Simulation summary

r²SCAN+rVV10 + harmonic transition-state theory on rescaled rev-vdW-DF2 geometries and vibrations run on F penetration into Al-terminated θ-CuAl₂(001), fluorine at 1.4 atoms per nm², moving from its lowest energy minimum at depths up to 2.15 Å to its lowest at depths of 2.15 to 5 Å (remark: not checked against measurements) finished: log₁₀ rate constant (s⁻¹) at 200 °C = 7.2, log₁₀ rate constant (s⁻¹) at 300 °C = 8.2, log₁₀ rate constant (s⁻¹) at 400 °C = 8.9
transition-state theory on r²SCAN+rVV10 run on amorphous GeSe, reaction Ge-Ge + CH3OH → Ge-OCH3 + H-Ge of one molecule with one Ge-Ge bond, at one 2.72 Å bond picked as typical, with the attacked Ge bonded to 2 Se and 1 Ge, and the leaving Ge to 2 Se and 2 Ge at angles of 114°, 115° and 127° to the bond (remark: not checked against measurements; a learned potential made the glass; may be several orders of magnitude too high; no tunnelling or back reaction) finished: log10 of the first-order rate constant in s⁻¹ at 25 °C for a molecule adjacent to the bond = -7.7
r²SCAN+rVV10 + harmonic transition-state theory on rescaled rev-vdW-DF2 geometries and vibrations run on migration of the N atom deeper into NiSi₂ at its Si-terminated (111) surface, 3 N adatoms per cell (5.9 per nm²), the least tightly bound one going from its lowest-energy absorbed state up to 2.58 Å deep to the lowest-energy one 2.58–5.16 Å deep, the rest staying on the surface (remark: not checked against measurements; the layer reconstructs the surface, and other reconstructions may be lower; a whole plane shifted sideways, so it may depend on the slab's size) finished: log₁₀ rate constant (s⁻¹) at 200 °C = -6.6, log₁₀ rate constant (s⁻¹) at 300 °C = -3.1, log₁₀ rate constant (s⁻¹) at 400 °C = -0.7
transition-state theory on r²SCAN+rVV10 run on amorphous sp²-BN, reaction B-N + H2 → B-H + H-N of one molecule with one B-N bond, one 1.51 Å bond screened for low saddle-point and product energies, nearest neighbours 3 N for the attacked B and 3 B for the leaving N, whose remaining bonds lie 105° and 135° from this one (remark: not checked against measurements; the glass is a bond-switching model; may be several orders of magnitude too high; no tunnelling or back reaction) finished: log10 of the first-order rate constant in s⁻¹ at 25 °C for a molecule adjacent to the bond = -3.5, log10 of the reaction rate per bond in s⁻¹ at 25 °C, in equilibrium with the gas at 1 bar = -12.1